Calculated properties

[r2SCAN+rVV10] orthorhombic Ti2N2Se in Immm, orthorhombic: formation energy = -1.57 eV per atom
[r2SCAN meta-GGA] Ta4NiGe in I422: formation energy = -0.37 eV per atom
[r2SCAN+rVV10] rock-salt CaTe in Fm-3m, cubic: formation energy = -1.93 eV per atom; vs measured: formation enthalpy -63 kcal/mol
[GGA-PBEsol] LiSn in P4/mmm: formation energy = -0.36 eV per atom; vs measured: LiSn (ζ): formation enthalpy -70.2 kJ/mol
[r2SCAN meta-GGA] tetragonal NaTmPb2 in P4/mmm, tetragonal: formation energy = -0.37 eV per atom
[r2SCAN meta-GGA] cubic Mg2Pd6B in Fm-3m, cubic: formation energy = -0.60 eV per atom
[HSE06 hybrid DFT] tetragonal K2(ClF4)(HF2) in P4/mbm, tetragonal: formation energy = -1.77 eV per atom
[r2SCAN meta-GGA] hexagonal NaSrBe2Ge2 in P6_3/mmc, hexagonal: formation energy = -0.16 eV per atom
[HSE06 hybrid DFT] NaTl2InF6 in Fm-3m: formation energy = -2.40 eV per atom
[r2SCAN+rVV10] monoclinic KPH2S4 in P2_1, monoclinic: formation energy = -0.53 eV per atom
[r2SCAN meta-GGA] rhombohedral PbP in R3m, rhombohedral: formation energy = -0.03 eV per atom
[r2SCAN meta-GGA] cubic Fe3AuN in Pm-3m, cubic: formation energy = -0.08 eV per atom
[r2SCAN+rVV10] monoclinic ScMoO4 in C2/m, monoclinic: formation energy = -2.86 eV per atom
[r2SCAN+rVV10] rhombohedral Hg5SbTe4 in R3m, rhombohedral, without spin polarization: formation energy = -0.08 eV per atom
[r2SCAN+D4] monoclinic Cd(NH3)2Br2 in C2/m, monoclinic: formation energy = -0.63 eV per atom; vs measured: Cd(NH3)2Br2 (phase not stated): formation enthalpy -131.5 kcal/mol (298 K)
[GGA-PBEsol] tetragonal Ca3Sc4Al5 in P4/mmm, tetragonal: formation energy = -0.33 eV per atom
[r2SCAN meta-GGA] hexagonal NaCaSb in P6_3/mmc, hexagonal: formation energy = -0.95 eV per atom
[r2SCAN meta-GGA] double perovskite Ba2YBiO6 in Fm-3m: formation energy = -2.67 eV per atom
[r2SCAN meta-GGA] tetragonal BeUO4 in I4_1/amd, tetragonal: formation energy = -3.09 eV per atom
[r2SCAN meta-GGA] Mg6IrGe2H6 in P-3m1: formation energy = -0.32 eV per atom
[r2SCAN+rVV10] tetragonal BaMg4Si2 in P4_2/mnm, tetragonal: formation energy = -0.26 eV per atom
[HSE06+D3] rhombohedral Bi2Te3 in R-3m, rhombohedral: formation energy = -0.26 eV per atom; vs measured: formation enthalpy -18.7 kcal/mol (rhombohedral, 298 K)
[r2SCAN meta-GGA] cubic MgMo2Pt in F-43m, cubic: formation energy = -0.01 eV per atom
[r2SCAN meta-GGA] cubic AcBiF6 in Pm-3, cubic: formation energy = -3.44 eV per atom
[r2SCAN+rVV10] monoclinic Na2HfSe3 in C2/c, monoclinic: formation energy = -1.53 eV per atom
[r2SCAN meta-GGA] Sr3W2O9 in R-3c: formation energy = -2.87 eV per atom
[r2SCAN+rVV10] rhombohedral RbZn4As3 in R-3m, rhombohedral: formation energy = -0.36 eV per atom
[r2SCAN meta-GGA] tetragonal LaRh5Pd2Ga9 in I4mm, tetragonal: formation energy = -0.71 eV per atom
[r2SCAN+rVV10] RaTeI in C2/m: formation energy = -1.73 eV per atom
[rev-vdW-DF2] InOI in Pmmn: formation energy = -1.13 eV per atom
[HSE06 hybrid DFT] monoclinic GaSnSbO6 in Cm, monoclinic: formation energy = -1.57 eV per atom
[r2SCAN+D4] tetragonal HgMoO4 in I4_1/amd, tetragonal: formation energy = -1.50 eV per atom